DFT results

Calculations on a parallel bilayer of MoS2 midway between AbA BcB and AbA CaC stacking (sites lettered from the bottom, anions in capitals, in an applied vertical field D/ε0, positive upward, atoms held fixed) with r2SCAN+rVV10 (remark: not checked against measurements) yield an energy relative to AbA BcB stacking at -2 V/nm of 15.02 meV per unit cell, an energy relative to AbA BcB stacking at -1 V/nm of 14.77 meV per unit cell, an energy relative to AbA BcB stacking at -0.4 V/nm of 14.61 meV per unit cell, an energy relative to AbA BcB stacking at 0 V/nm of 14.51 meV per unit cell, an energy relative to AbA BcB stacking at 0.4 V/nm of 14.40 meV per unit cell and an energy relative to AbA BcB stacking at 1 V/nm of 14.25 meV per unit cell.

With LDA, we obtain for a parallel bilayer of WS2 on MoS2 midway between AbA BcB and AbA CaC stacking (sites lettered from the bottom, anions in capitals, strained to a common lattice, in an applied vertical field D/ε0, positive upward, atoms held fixed) (remark: not checked against measurements) an energy relative to AbA BcB stacking at -2 V/nm of 18.43 meV per unit cell, an energy relative to AbA BcB stacking at -1 V/nm of 18.10 meV per unit cell, an energy relative to AbA BcB stacking at -0.4 V/nm of 17.89 meV per unit cell, an energy relative to AbA BcB stacking at 0 V/nm of 17.75 meV per unit cell, an energy relative to AbA BcB stacking at 0.4 V/nm of 17.61 meV per unit cell and an energy relative to AbA BcB stacking at 1 V/nm of 17.39 meV per unit cell.

Calculations on a parallel bilayer of H-MoTe2 midway between AbA BcB and AbA CaC stacking (site letters run upward, cations lowercase and anions uppercase, external field D/ε0 measured along the upward surface normal, nuclei fixed) with r2SCAN+rVV10 (remark: not checked against measurements) yield an energy relative to AbA BcB stacking at -2 V/nm of 18.99 meV per unit cell, an energy relative to AbA BcB stacking at -1 V/nm of 18.70 meV per unit cell, an energy relative to AbA BcB stacking at -0.4 V/nm of 18.52 meV per unit cell, an energy relative to AbA BcB stacking at 0 V/nm of 18.40 meV per unit cell, an energy relative to AbA BcB stacking at 0.4 V/nm of 18.27 meV per unit cell and an energy relative to AbA BcB stacking at 1 V/nm of 18.08 meV per unit cell.